First-principles data

Al(CH3)2Cl adsorbate on the Al/Ru-terminated RuAl(110) facet by rev-vdW-DF2 (remark: some starts fell apart, so it may be short-lived) => shortest adsorbate-to-substrate Al–Ru bond distance 2.51 angstrom, minimum Al(ads)-Al(surf) bond distance 2.71 angstrom, shortest adsorbate-to-substrate C–Ru bond distance 2.36 angstrom, shortest adsorbate-to-substrate Cl–Ru bond distance 2.57 angstrom, largest Al-C bond length inside the adsorbate 2.13 angstrom, d(Al–H) in the adsorbate 2.02 angstrom